First-principles data

1. Zn4CuGaO6 [P2/m]: PBEsol mean distance from the Zn site to its 6 nearest neighbours 2.154 Å
2. ZnMnSeTe [Pm]: PBEsol mean distance from the Zn site to its 6 nearest neighbours 2.754 Å
3. zinc diselenite [C2/c, #15]: PBEsol mean distance from the Zn site to its 6 nearest neighbours 2.103 Å
4. SnZn4SeTe4 [Cm]: PBEsol mean distance from the Zn site to its 6 nearest neighbours 2.974 Å
5. Zn2Si2S3Te3 [C2/m, #12]: rev-vdW-DF2 mean distance from the Zn site to its 6 nearest neighbours 2.685 Å